| Crystal | Case | Method | Magnetic moment [μB per atom] |
|---|---|---|---|
| calcite-type manganese(II) carbonate | (10-10)-plane biaxial strain: -1.5% | r²SCAN | 0.00 |